orthorhombic MgLa₂Pt₃Zn₄ in C222, no. 21, Ag on the Zn site (Ag(Zn)) (site 1 of 3), 1 out of 12 / optPBE-vdW (remark: doubtful: it includes the strain energy of another functional's geometry) / substitutional energy 0.48 eV
SrMg9Y2 in R-3m / DFT (LDA) / density of states within about 0.4 eV of the Fermi energy 0.864 states/eV per atom
rock-salt CeN(110), 7.1 Å thin film / DFT-PBEsol / work function Φ 2.24 eV
HfTiSiGe in P21/m, (010) surface, 7.4 Å film / DFT-r2SCAN / density of states within about 0.2 eV of the Fermi energy 0.583 states/eV per atom